Computed values

Compound; Symmetry; Case; Method; Result
Au2HgSiS3Te; Cm, no. 8; -; r²SCAN; mean atomic volume 25.4 Å3/atom
Al4Si3GeP4; Cm, no. 8; -; GGA-PBEsol; K0 85 GPa
KInO2; P6_3/mmc, no. 194; -1% biaxial strain parallel to (11-20); r²SCAN; ε(0) 9.3
Cd3ZnSe4; P-4m2, no. 115; -; Stillinger-Weber (force field); mean atomic volume 26.4 Å3/atom
W2IrNi; P4/mmm, no. 123; -; r²SCAN; "density of electronic states g(E) within roughly 0.2 eV on either side of the Fermi level 0.802 states/eV per atom; avg. Fermi velocity vF 4.098 10⁵ m/s; polycrystalline shear modulus in the Voigt-Reuss-Hill approximation 145.5 GPa; Young's modulus (Voigt–Reuss–Hill average) 378.1 GPa; single-crystal elastic constant C11 606.6 GPa; single-crystal elastic constant C12 115.7 GPa"
BeLiAgGeS4; I-4; -; HSE; formation energy from the elements -0.76 eV/atom
MgScAlHfN4; P2/m; -; GGA-PBEsol; "hole eff. mass (directional harmonic avg.) 0.605 m_e; polycrystalline shear modulus in the Voigt-Reuss-Hill approximation 148.0 GPa; Young's modulus (Voigt–Reuss–Hill average) 361.1 GPa; frequency of the highest optical mode at Γ in the computed cell 665.5 1/cm; formation energy referenced to the P2/m phases of MgSc2HfN4 and MgAl2HfN4 59.44 meV per atom; Poisson's ratio (Voigt–Reuss–Hill average) 0.220"
NbAl4; R-3m, no. 166; -; HSE; calculated band gap 0.00 eV